We ran r²SCAN on r²SCAN+rVV10 geometries on the 180° wall between polar domains on the (11-20) plane of wurtzite Zn<sub>0.833</sub>Be<sub>0.167</sub>O (inversion domain boundary of armchair type, one random atomic arrangement on 240 sites, no configurational averaging) (remark: not checked against measurements) and found that its γ<sub>DW</sub> is 217 mJ/m² and its average domain wall migration barrier per unit area for a one-step advance of a flat wall is 154 mJ/m².
When gaseous AsMe2(OiPr) (name: isopropoxydimethylarsine) is calculated with binary-encounter-Bethe (BEB) theory on G0W0 levels//ωB97X-D3(BJ) (remark: not checked against measurements), the rate coefficient for ionization by electron impact (Maxwell–Boltzmann distribution, k_BT_e = 2 eV) is 5.5e-16 m³/s, the rate coefficient for ionization by electron impact (Maxwell–Boltzmann distribution, k_BT_e = 3 eV) is 4.3e-15 m³/s, the rate coefficient for ionization by electron impact (Maxwell–Boltzmann distribution, k_BT_e = 5 eV) is 2.8e-14 m³/s and the rate coefficient for ionization by electron impact (Maxwell–Boltzmann distribution, k_BT_e = 10 eV) is 1.5e-13 m³/s.
When the NH<sub>3</sub>* → NH<sub>2</sub>* + H* step on the (211) facet of Rh precovered with 1.7 hfac per nm² (1.78 nm² cell, hfac: hexafluoroacetylacetonate) is calculated with RPBE//rev-vdW-DF2 (remark: the layer has a lower arrangement that the search missed; the search may have missed a lower arrangement of the layer), the activation barrier relative to the adsorbed reactant is 1.20 eV and the activation barrier for the back reaction starting from separately adsorbed products is 1.19 eV.
We ran HSE06 hybrid DFT on substitutional chromium on the titanium site (Cr<sub>Ti</sub>) in rutile TiO<sub>2</sub> [No. 136] (M<sub>tot</sub> = 0 μ_B at q = +2, M<sub>tot</sub> = 1 μ_B at q = +1) (remark: a lower electronic state was found; depends on the cell's size; from an extrapolated curve; such barriers missed their lab check, and real ones can be far lower) and found that its classical electron capture barrier at charge +2 from the configuration coordinate diagram is 1.09 eV.
When an F atom (bonded to Si) of intact adsorbed SiF2 on hydroxylated m-HfO<sub>2</sub>(-111) slab with 2.3 singly coordinated and 2.3 bridge-bonded OH groups per nm² of surface (areal coverage of 0.76 per square nanometer) is calculated with PBEsol ΔSCF on r²SCAN+rVV10 geometries (remark: its lab check passed, but had no case like this), the F 1s binding energy (referenced to the vacuum level of the adsorbate-free surface, calibrated to one measured line) is 691.06 eV.
When the band of the bend of OH bonded to Hf and Si (one mode per cell) at the reacting site after the step O-HfCl3* + glycol → O-HfCl2(OCH2CH2OH)* + HCl (earlier: HfCl4 binds at O-H and loses Cl as HCl) on low-cristobalite SiO<sub>2</sub>(101) (single-silanol coverage: 4.9 nm⁻²) (slab model with a cell area of 1.6 nm²) is calculated with rev-vdW-DF2 (remark: such values missed their lab check in r2SCAN+rVV10; the product may have lower forms), the band position (harmonic approximation) is 1033 cm⁻¹.
When an Ni atom inserted into amorphous Al<sub>3</sub>O<sub>3</sub>N (q = +3, E<sub>F</sub> = E<sub>g</sub>/2 above the VBM, average of the lowest-energy sites of all cells) is calculated with HSE06 on r²SCAN geometries (remark: not checked against measurements; a learned potential made the glass; the glass settled further in some cells), the insertion energy relative to an isolated Ni atom is -0.32 eV.
When the exchange reaction NbI<sub>5</sub>(g) + SiH(CH<sub>3</sub>)<sub>3</sub>(g) → NbHI<sub>4</sub>(g) + SiI(CH<sub>3</sub>)<sub>3</sub>(g) is calculated with CCSD(T)//ωB97X-D3(BJ) (remark: not checked against measurements), the enthalpy of reaction at 298 K is -13.9 kJ mol⁻¹.
We ran PBEsol ΔSCF on r²SCAN+rVV10 geometries on a Si atom (bonded to 2 N and 2 C) of intact adsorbed SiMe2(NMe2)2 on bare Pd(111) slab (areal coverage of 0.95 per square nanometer) (remark: not checked against measurements) and found that its core-level Si 2p3/2 binding-energy shift (relative to Si bonded to 2 N and 2 C in gaseous SiMe2(NMe2)2, after adding the adsorbate-free surface's work function) is 0.83 eV.
We ran rev-vdW-DF2 with HSE06 band edges on substitutional zinc on the aluminum site (Zn<sub>Al</sub>) in ordered In<sub>0.25</sub>Al<sub>0.75</sub>P [No. 215] (ordered alloy, elemental reference states for all atomic chemical potentials) (remark: not checked against measurements) and found that its formation energy (E<sub>F</sub> = E<sub>g</sub>/2) is 1.01 eV and its stable charge state q at midgap E<sub>F</sub> is -1 e.
We ran r²SCAN+rVV10 on the reaction Si2H5* → SiH(SiH3)* + H* (decomposition of an adsorbed fragment; the group's H moves to a surface Ge atom that is bonded to its site, and its Si atom bonds to a surface Ge atom that is bonded to its site) at neighbouring atoms of two dimers in one row (Ge-Si2H5 and Ge-H) on otherwise clean germanium (001)-(2×1) surface (2.56 nm² simulation cell) (remark: this method missed its lab check on barriers; a state with two lone dangling bonds may have a lower, spin-polarized form) and found that its activation energy from the start of the reaction path is 0.63 eV and its activation energy of the reverse reaction is 0.48 eV.
We ran B3LYP-D4/C-PCM on the third intermediate in the aqueous oxidation of the In-P bond of In(OH)2(H2O)-PH2 (a cluster model of InP) by H2O2 (2 further explicit waters, etchant at 1 mol/L, multistep oxidation; at this point: with the bond whole and a new group other than water on the metal after the oxidant has split) and found that its In–P distance to the leaving group is 2.554 angstrom.
We ran rev-vdW-DF2 on the band of the symmetric N-H stretch of hydrogen-bonded NH2 bonded to Ru and Si (one mode per cell) at the reacting site after the step Ru(dmbd)(CO)3 → Ru(dmbd)(CO)2* + CO (dmbd = 2,3-dimethylbutadiene) on β-Si<sub>3</sub>N<sub>4</sub>(0001) with NH<sub>2</sub> and NH coverages of 6.0 and 6.0 nm⁻² (slab model with a cell area of 1.5 nm²) (remark: not checked against measurements; the product may have lower forms) and found that its IR intensity per cell from the dynamic dipole normal to the surface is 15 km/mol.
When the beryllium-fluorine pair (Be<sub>Si</sub>–F<sub>C</sub>) in 4H-SiC [No. 186] (4H polytype, charge 0, spin 1/2, on the hexagonal site of Si and the quasi-cubic site of C, about C1 symmetry, nucleus: Si with 4 C at 1.84 to 1.91 Å, 3.12 Å from the atom with the most spin) is calculated with r²SCAN on HSE06 geometries (remark: this charge is never the stable one), the atomic spin population (Voronoi partitioning) is 0.015 electrons.
When the first saddle point on the aqueous path for Si-N bond cleavage in Si(NHSiH<sub>3</sub>)<sub>2</sub>(NH<sub>2</sub>)-NHSiH<sub>3</sub>, a cluster model of silicon nitride, by OH⁻ with N(CH<sub>3</sub>)<sub>4</sub>⁺ (3 further explicit waters, etchant at 1 mol/L, its parts already together, associative path; at this point: Si-O forms) is calculated with ωB97M-V/SMD//B3LYP-D4, the Wiberg bond order (WBO) of the silicon–nitrogen bond to the leaving group is 0.76, the IAO charge on the central Si atom is 1.71 e, the IAO atomic charge on the departing N atom is -1.17 e and the Wiberg bond index of the forming Si–O bond is 0.15.
When an O atom (bonded to 3 Ga; 2.90 Å from the defect) at interstitial H (charge -1; as H on metal; nearest metals Ga at 1.6 Å, Ga at 1.8 Å, Ga at 2.8 Å, Ga at 2.8 Å and Ga at 3.0 Å) in a-Ga<sub>2</sub>O<sub>3</sub> is calculated with LAK on r²SCAN geometries (remark: such values missed their lab check; a learned potential made the glass; usually not the lowest form at this charge; includes a lasting rearrangement of the glass), the NQCC C_Q for ¹⁷O is 5.63 MHz.
When substitutional iridium on the zirconium site (Ir<sub>Zr</sub>) in monoclinic ZrO<sub>2</sub> (M<sub>tot</sub> = 3 μ_B at q = +2, M<sub>tot</sub> = 2 μ_B at q = +1) is calculated with HSE06 hybrid DFT (remark: the spin is unsure; such values missed their lab check), the Franck–Condon energy E<sub>FC</sub> in final charge state +2, from the ground-state geometry of initial charge state +1 is 0.81 eV, the dimensionless Huang–Rhys coupling constant S for the defect relaxing in charge state +2 from its charge +1 geometry is 16, the ħω_eff, charge state q = +2, along the +2/+1 configuration coordinate is 43 meV, the Franck–Condon energy E<sub>FC</sub> in final charge state +1, from the ground-state geometry of initial charge state +2 is 0.88 eV, the dimensionless Huang–Rhys coupling constant S for the defect relaxing in charge state +1 from its charge +2 geometry is 18 and the ħω_eff, charge state q = +1, along the +2/+1 configuration coordinate is 41 meV.
We ran r²SCAN+rVV10 on the etch step CF3I(g) → CF3 (on 1 Si) + I (on 1 Si) (CF3I breaking its C-I bond) on adsorbate-free Si(111) 2×2 reconstruction with adatoms and rest atoms (in-plane supercell area: 1.54 nm2) and found that its iodine-carbon distance in the transition-state geometry, for the bond that breaks is 2.68 angstrom and its minimum possible magnitude of the TS imaginary frequency is 162 cm⁻¹.
We ran PBEsol ΔSCF on r²SCAN+rVV10 geometries on a C atom (in C8H18N2W; bonded to 3 H and C; one of 6 alike) of the adsorbed product of the step O-H* + O-W(NtBu)2(NMe2)* → (O)2W(NtBu)2* + HNMe2 (earlier: W(NtBu)2(NMe2)2 binds at O-H and loses NMe2 as HNMe2) on amorphous InGaZnO4 with 6.9 OH per nm² (coverage 0.86 per nm²) (remark: its lab check passed, but had no case like this; one small patch, and a learned potential made the glass; the surface is metastable, as it has a lower form; the product may have lower forms) and found that its C 1s binding energy (referenced to the vacuum level of the adsorbate-free surface, calibrated to one measured line) is 289.61 eV.
We ran ωB97X-D3(BJ) on gaseous WO(CH3O)2Cl2 and found that its electric dipole moment is 3.26 D.
When Sn at the Σ9 (221)[1-10] symmetric tilt grain boundary in bcc Mo (1.12 solute atoms per nm²) is calculated with DFT (PBEsol) (remark: the same calculation in r2SCAN missed its lab check), the lowest segregation energy E<sub>seg</sub>,min with respect to the most stable solute site in bulk Mo (negative if bound) is -1.14 eV.
We ran r2SCAN meta-GGA on a Ga atom (bonded to 4 O; 3.05 Å from the defect) at an O vacancy holding one H (charge -1; as H on metal; the missing O was bonded to 2 Ga and 1 Zn; nearest metals Ga at 1.5 Å, Ga at 1.7 Å, Zn at 2.3 Å, Ga at 3.2 Å and Ga at 3.3 Å) in amorphous InGaZnO_x (In/Ga/Zn molar ratio 1/3/2) (remark: not checked against measurements; a learned potential made the glass; metals trap two of the electrons, and in HSE06 such forms are almost never as stable as charge +1; without the cell's charged background, about 0.2 eV higher per unit of positive charge; with the core hole its sign may differ) and found that its initial-state chemical shift of the Ga 1s binding energy from its mean in the defect-free film is -0.41 eV and its initial-state Ga 1s core-level shift (CLS) from the same atom's binding energy in the pristine structure is -0.07 eV.
We ran r2SCAN meta-GGA on an Ir atom inserted into amorphous Nb<sub>2</sub>O<sub>5</sub> (q = -1, E<sub>F</sub> = E<sub>g</sub>/2 above the VBM, average of the lowest-energy sites of all cells) (remark: not checked against measurements; a learned potential made the glass; the glass settled further in some cells) and found that its solution energy referenced to bulk Ir is 3.74 eV and its insertion energy relative to an isolated Ir atom is -3.36 eV.
When (Zn, Hf) co-doped layered hexagonal GaN with 8.33% Zn and 8.33% Hf on the cation sites, layers held flat (film constrained in plane to the (0001) net of the wurtzite phase, equibiaxial strain -2%, alloy modeled by one Ga<sub>40</sub>Zn<sub>4</sub>Hf<sub>4</sub>N<sub>48</sub> SQS) is calculated with r²SCAN+rVV10, the CN_eff(Ga) is 3.1, the average first-shell bond length of Ga is 1.827 angstrom, the CN_eff(Zn) is 3.0, the average first-shell bond length of Zn is 1.877 angstrom, the CN_eff(Hf) is 3.9 and the average first-shell bond length of Hf is 2.004 angstrom.
We ran PBEsol ΔSCF on r²SCAN+rVV10 geometries on a surface O atom (bonded to 3 Ti, and to Hf of the adsorbate; 0.2 Å above the adsorbate-free surface's top heavy atom) beside reacted Hf(NEtMe)4 (turned into C12H35HfN4 (with H3 from the slab, on O)) on TiN(111), with a full layer of O in the places of the next N, and H on one O in three (coverage 0.62 per nm²) (remark: its lab check passed, but had no case like this; an idealized termination; other products may be lower; the hole is probably overscreened in this small cell) and found that its O 1s BE (vs. E<sub>F</sub>, one-point calibration to experiment) is 531.38 eV.
When the aqueous cleavage of the Si-O bond of SiH(CH<sub>3</sub>)<sub>2</sub>-OSiH<sub>3</sub> (a cluster model of a silylated oxide or low-k film) by water (helped by H<sub>3</sub>PO<sub>4</sub>) (3 extra explicit H2O, [etchant] = 1 M, associative pathway) is calculated with LC-ωPBE-D3(BJ)/SMD//B3LYP-D4 (remark: this method missed its lab check; the change with temperature is unreliable), the log₁₀(k<sub>TST</sub>/s⁻¹) per bond (80 °C, [etchant] = 1 M) is -2.3 and the log₁₀(k<sub>TST</sub>/s⁻¹) per bond (160 °C, [etchant] = 1 M) is -1.3.
We ran DD-PBE0 on HSE06 geometries on substitutional potassium on the gallium site (K<sub>Ga</sub>) in GaN (charge +1, spin 3/2, about Cs symmetry, nucleus: Ga with 4 N at 1.95 Å, 2.79 Å from the atom with the most spin) (remark: a state with opposed spins is lower; the ground state is unsure; the isotropic part lacks core polarization) and found that its gallium-69 contact hyperfine constant is -2.81 MHz and its dipolar hyperfine coupling T(⁶⁹Ga) (A∥ = A<sub>iso</sub> + 2T) is 0.13 MHz.
We ran DFT (PBEsol) on anatase-type TiO<sub>2</sub> containing 1 interstitial Li and 1 Ti-site Y for every 16 formula units (most stable arrangement identified, cell fully relaxed at 0 GPa) (remark: the same calculation in r2SCAN+rVV10 missed its lab check; the rutile cell can't hold a distortion that may lower it; these methods wrongly put other TiO2 phases below rutile) and found that its energy relative to rutile is -70.3 meV per formula unit.
We ran HSE06 hybrid DFT on the strontium-tungsten pair (Sr<sub>Hf</sub>–W<sub>Hf</sub>) in ordered Hf<sub>0.5</sub>Zr<sub>0.5</sub>O<sub>2</sub> [No. 7] (polar orthorhombic phase, Hf and Zr in alternate (001) planes, charge +1, spin 1/2, about C1 symmetry, nucleus: Hf with 7 O at 2.03 to 2.27 Å, 2.08 Å from the atom with the most spin) (remark: this charge is never the stable one) and found that its atomic spin population (Voronoi partitioning) is -0.014 electrons, its N<sub>s</sub>↑ − N<sub>s</sub>↓ in the atom's PAW sphere is -0.001 electrons, its PAW-sphere p spin population of the atom is -0.001 electrons and its d-orbital spin population in the atom's PAW sphere is -0.013 electrons.
When the tantalum interstitial (Ta<sub>i</sub>) in α-Al<sub>2</sub>O<sub>3</sub> [No. 167] (lowest-energy structure taken separately for each charge) is calculated with HSE06 hybrid DFT (remark: not checked against measurements), the change in charged-state formation energy at E<sub>F</sub> = VBM, q = +3, hydrostatic ΔV/V = -1.5% is 630 meV, the change in charged-state formation energy at E<sub>F</sub> = VBM, q = +3, hydrostatic ΔV/V = +1.5% is -613 meV, the formation energy at -2% (001) biaxial strain relative to the unstrained crystal, charge state +3, Fermi level at the valence band maximum is 1318 meV, the formation energy at +2% (001) biaxial strain relative to the unstrained crystal, charge state +3, Fermi level at the valence band maximum is -564 meV, the strain-induced shift in formation energy for charge state q = +3 with E<sub>F</sub> at the valence band maximum, uniaxial stress along [100], ε = -1% is 227 meV and the strain-induced shift in formation energy for charge state q = +3 with E<sub>F</sub> at the valence band maximum, uniaxial stress along [100], ε = +1% is -104 meV.
We ran r²SCAN+rVV10//rev-vdW-DF2 on the reaction SiBr2I* → SiBr2* + I* on Mo/Si-terminated tetragonal MoSi2(110) (remark: the same calculation in rev-vdW-DF2 missed its lab check; further bonds break past the saddle) and found that its activation barrier relative to the adsorbed reactant is 0.18 eV.
We ran r²SCAN-D4//ωB97X-D3(BJ) on the reactant-side complex (gas-phase ligand exchange, In(CH<sub>3</sub>)<sub>3</sub> + SiCl(CH<sub>3</sub>)<sub>3</sub> → In(CH<sub>3</sub>)<sub>2</sub>Cl + Si(CH<sub>3</sub>)<sub>4</sub>) (in the singlet electronic state) (remark: not checked against measurements) and found that its enthalpy change from the free reactants at 298 K is -28.5 kJ mol⁻¹.